Simulation summary

LDA predicts that a (0 1 0) slab of monoclinic Sr₂PdGe₂ (C2/m, monoclinic) (8.8-Å-thick slab) (remark: doubtful: it includes the strain energy of another functional's geometry) has a surface energy γ of 1.0 J/m².
r²SCAN+rVV10 gives the (11-20) surface of SrCoSeO6 (P312) (4.9 Å film) (remark: doubtful: it includes the strain energy of another functional's geometry) a surface energy γ of 0.8 J/m².
MACE-MPA-0 (machine-learned potential) predicts that a (101̄1) slab of mu-Ta₆Ni₇ (12.3-Å-thick slab) has a surface energy γ of 2.7 J/m².
HISS gives the (111) surface of La3Sb (Pm-3m) (8.5 Å film) (remark: doubtful: it includes the strain energy of another functional's geometry) a surface energy γ of 0.8 J/m².